First-principles data

ordered GaSe0.25S0.75 in P3m1, trigonal; r2SCAN+rVV10; net spin moment 0.00 μ_B/atom
FeSbF6 in R-3; r2SCAN+U; highest magnetic moment on any atom 4.08 μB; Js 0.00 T; energetic preference for ferromagnetism over the lowest-lying alternative ordering -15 meV per magnetic atom
K2 Li1 Na1 O8 S2 in P3, trigonal; r2SCAN; calculated Eg^dir 6.52 eV
NH4Cl (ammonium chloride) in P-43m, cubic; r2SCAN+D4; cell volume per atom 9.2 Å^3/atom
H1 Si1 in Pnma, orthorhombic; r2SCAN+D4; average electron effective mass 0.32 m_e
As1 Br3 I3 Sb1 in R3, rhombohedral; r2SCAN+rVV10; ΔEf -0.41 eV per atom
Br7 Cs6 S3 in P2, monoclinic; r2SCAN+rVV10 with independent particles and HSE06's gap, at long wavelengths; independent-particle birefringence Δn in the long-wavelength limit 0.214; independent-particle refractive index in the long-wavelength limit 1.88
Heusler Pd2TiSn in Fm-3m; r2SCAN; ΔEf -0.61 eV per atom